First-principles data

ZnInGaO4 (R3m), Fe on Ga's site by r²SCAN → shortest Fe–O separation, defect charge +1 1.85 Å, displacement of Fe from the lattice site in charge state +1 0.02 Å, shortest Fe–O separation, defect charge 0 1.92 Å, displacement of Fe from the lattice site in charge state 0 0.01 Å